First-principles data

- InGa5Se5S (space group Cm): PET-MAD-S 1.6+D3(BJ) (machine-learned potential) bulk modulus B0 33 GPa
- (10-11) Pt2Sn3 surface (space group R-3c), 5.6 Å thin film: SG4 DOS within ~0.2 eV of EF 0.464 states/eV per atom
- SbS (space group P-3m1), neutral antimony vacancy (site 1 of 3), in the antimony-rich limit, using a cell of 36 atoms: r²SCAN+D4 (remark: doubtful: it includes the strain energy of another functional's geometry) E_f 0.98 eV
- Mn8Co4Si3Ge (space group P-43m): PBEsol+DMFT largest persistent d-electron local moment in the paramagnet 2.869 Bohr magnetons, highest instantaneous on-site magnetic moment of the d electrons 3.175 Bohr magnetons
- Ba2MgRuO6 (space group Fm-3m), substitutional molybdenum impurity at the ruthenium site, 1/4 substitution: r2SCAN meta-GGA (remark: not the ground state) substitutional energy -5.17 eV
- KLiCdO2 (space group C2/m): r2SCAN meta-GGA bulk modulus B0 55 GPa
- (1 0 0) CoPt3 surface (space group I4/mmm), 7.6 Å thin film: DFT (PBEsol) calculated VBM–CBM gap 0.00 eV
- Ru2Cu3Al10 (space group P-1), neutral aluminum-on-copper antisite defect (site 2 of 2), cell size N_atoms = 30: DFT (PBEsol) DOS within ~0.4 eV of EF 0.377 states/eV per atom
- VNi5 (space group Cmmm), neutral nickel vacancy (site 2 of 3), cell size N_atoms = 36: DFT (PBEsol) DOS within ~0.4 eV of EF 1.119 states/eV per atom
- NiSe2V2O10 (space group P-1), neutral selenium vacancy, 30-atom host supercell, chemical potentials taken from the elemental phases: r2SCAN meta-GGA (remark: doubtful: it includes the strain energy of another functional's geometry) E_f 5.08 eV
- (1 1 0) ScV2 surface (space group I4/mmm), 11.2 Å thin film: HSE06 hybrid DFT DOS within ~0.2 eV of EF 0.620 states/eV per atom
- PtPdSi2 (space group Pmc21), (010) surface, 18.0 Å film: r2SCAN meta-GGA DOS within ~0.2 eV of EF 0.404 states/eV per atom